Computed values

α-Al₂O₃, nitrogen–vacancy defect pair (N(O)–Va(Al)), charge -3, spin 1/2, about C1 symmetry, nucleus: Al with 1 N at 1.83 Å and 5 O at 1.86 to 1.99 Å, 1.83 Å from the atom with the most spin; PBEsol on HSE06 geometries (remark: the isotropic part lacks core polarization); ²⁷Al Fermi contact coupling A_iso -31.7 MHz; ²⁷Al dipolar hyperfine coupling b (A_∥ = a_iso + 2b) 1.70 MHz